Simulation summary

Crystal & System & Theory & Remark & Result \\
\hline
gas-phase dissociation YCl3(NMe3) → YCl2(NMe3) + Cl & - & ωB97M-V//ωB97X-D3(BJ) & not checked against measurements & bond dissociation energy at 0 K 5.83 eV \\
interstitially incorporated Sb in amorphous Ta39Al14N47 & inserted into the largest voids, then relaxed, average over sites & RPBE on r2SCAN geometries & the same calculation in r2SCAN missed its lab check; a learned potential made the glass; other atoms move most in some hops; single hops understate the barrier to diffusion & barrier of the easiest single hop 2.21 eV; solution energy at the easiest hop's saddle (against bulk Sb) 4.68 eV \\